1. cubic AlSb(110)/tetragonal AgAlTe₂(110) heterojunction: r2SCAN+rVV10 with dielectric-dependent hybrid r2SCAN band edges (remark: not checked against measurements) valence offset (film less substrate) 0.56 eV, conduction offset (film less substrate) -0.04 eV
2. Mg-for-Ga substitution at the Pt/GaN interface, Pt(001) on GaN(0001), 0.71 × 10¹⁴ atoms per square centimeter: r²SCAN (remark: the reference site may not be converged; an idealized interface; this method failed its lab check on Si and Ge) segregation energy (from the interior of GaN) -0.47 eV
3. junction between InₓAl₁₋ₓAs (x = 0.125) and In₀.₂₅Al₀.₁₂₅Ga₀.₆₂₅P, pseudomorphic on GaAs(001): HSE06 + spin-orbit coupling electron barrier from the first layer into the second 0.039 eV, hole barrier from the first layer into the second 0.045 eV, computed first layer's gap 1.869 eV, computed second layer's gap 1.952 eV
4. Zn in place of Ga or In at the interface of In0.25Ga0.75N on GaN(0001), 2.85×10¹⁴ per cm²: r²SCAN segregation energy (from the interior of GaN) -0.09 eV, segregation energy (from the interior of In0.25Ga0.75N) 0.05 eV, partition energy (inside In0.25Ga0.75N less inside GaN) -0.14 eV, shift of the band offsets (In0.25Ga0.75N less GaN) 0.03 eV
5. trigonal Sb₂Te(0001) on a HfO₂(100) (Pca2₁) substrate: r2SCAN+rVV10 shortest distance across 3.04 Å, interface dipole -0.56 eV
6. orthorhombic HfSi₂(010) contact on orthorhombic KCuO₂(010): r2SCAN+rVV10 with HSE06 band edges (remark: this method failed a lab check: a barrier's change between two metals on one substrate) electron barrier 0.44 eV, hole barrier 2.51 eV
7. cubic HfN(100) on a tetragonal CuAlTe₂(001) substrate: r2SCAN+rVV10 shortest distance across 2.81 Å
8. PtSn/6H-SiC(0001̄) metal-semiconductor junction: r²SCAN interface energy 1.35 J/m²
9. interface between Ag(111) and TiO2-terminated SrTiO₃(001): r2SCAN+rVV10 with HSE06 band edges electron barrier 0.26 eV
10. hexagonal La(0001) contact on tetragonal ZnF₂(100): r2SCAN+rVV10 with HSE06 band edges (remark: this method failed a lab check: a barrier's change between two metals on one substrate) electron barrier 0.08 eV, hole barrier 6.07 eV
11. CoSi₂(001)/Si(001) interface containing a half-occupied Co plane, with Sc substituted for Co, 1.69 × 10¹⁴ atoms per square centimeter: HSE (remark: another sort of site lies lower; the contact is strongly strained; a lone dopant may differ; an idealized interface; the same calculation in r2SCAN failed its lab check) energy relative to the main interface site (in place of Co, in the interface) 0.00 eV, energy relative to the main interface site (as an interstitial, in the interface) -0.65 eV, energy relative to the main interface site (in place of Co, in the interior of CoSi2) 2.57 eV
12. Zr₃Tl in contact with a-SiO₂: r²SCAN (remark: a learned potential made the glass) effective work function 3.922 eV, work function of the parted electrode 3.681 eV, unrelaxed work of separation 1.231 J/m²
13. P-4m2 HgCdTe2(100) [zincblende (110)] on P42/nmc Zn3P2(100): r2SCAN+rVV10 work of separation 0.62 J/m², shortest distance across 2.50 Å, interface dipole -0.32 eV
14. junction between Hg₀.₄₃₇₅Cd₀.₁₈₇₅Mg₀.₃₇₅Se₀.₉₃₇₅Te₀.₀₆₂₅ and InₓGa₁₋ₓSb (x = 0.125), pseudomorphic on GaSb(110): HSE06 + spin-orbit coupling hole barrier from the first layer into the second -1.348 eV, computed first layer's gap 1.149 eV, computed second layer's gap 0.470 eV
15. monoclinic Ni₃Sn₄(100) on a hexagonal Ta₄AlC₃(0001) substrate: r2SCAN+rVV10 work of separation 3.58 J/m², shortest distance across 2.52 Å, contact potential -0.35 eV
16. crystalline Ir₃Ag in contact with a-ZrO₂, with 7 O/nm² at the interface: r²SCAN (remark: a learned potential made the glass) work function of the parted electrode 6.077 eV, unrelaxed work of separation 1.957 J/m²
17. ZrZn2 on 6H-SiC(000-1): r2SCAN with HSE06 band edges (remark: this method failed its lab check) electron barrier 1.15 eV, hole barrier 1.76 eV
18. junction between SrₓPb₁₋ₓZrO₃ (x = 0.5) and CaZrO₃, pseudomorphic on PbSnO₃(001): a dielectric-dependent hybrid + spin-orbit coupling hole barrier from the first layer into the second 1.232 eV, computed first layer's gap 4.213 eV, computed second layer's gap 6.050 eV
19. Ta(100)/1L MoS₂ contact: r2SCAN+rVV10 with HSE06 band edges (remark: the sheet didn't stay whole; this method failed a lab check: a barrier's change between two contacts, against spectra) electron barrier 0.959 eV, hole barrier 1.119 eV
20. Si→P substitution at the PtSi(001)/Si(001) junction interface, 0.84 × 10¹⁴ atoms per square centimeter: r²SCAN (remark: an idealized interface; this method failed its lab check) energy relative to the main interface site (in place of Si, in the interior of Si) 0.91 eV, energy relative to the main interface site (in place of Si, in the seventh atomic layer of Si) 0.68 eV, energy relative to the main interface site (in place of Si, in the third atomic layer of Si) 0.20 eV, energy relative to the main interface site (in place of Si, in the second atomic layer of Si) 0.08 eV, energy relative to the main interface site (in place of Si, in the first atomic layer of Si) 0.00 eV, energy relative to the main interface site (in place of Si, in the interior of PtSi) 1.82 eV
21. crystalline Nb in contact with a-HfO₂, with 7 O/nm² at the interface: r²SCAN (remark: a learned potential made the glass) work function of the parted electrode 4.854 eV, unrelaxed work of separation 2.263 J/m²
22. junction between CdTe and Hg₀.₅Cd₀.₃₇₅Mg₀.₁₂₅Te, pseudomorphic on CdTe(110): HSE06 + spin-orbit coupling electron barrier from the first layer into the second -0.477 eV, hole barrier from the first layer into the second -0.167 eV, computed first layer's gap 1.266 eV, computed second layer's gap 0.623 eV
23. cubic ScAl₃(100) contact on SiC(110) (F4̄3m): r2SCAN+rVV10 with HSE06 band edges (remark: this method failed a lab check: a barrier's change between two metals on one substrate) electron barrier 0.51 eV, hole barrier 1.72 eV
24. cubic ZrW₂(111) on a trigonal La₂O₃(0001) substrate: r2SCAN+rVV10 (remark: this method failed a lab check: work of separation) work of separation 1.97 J/m²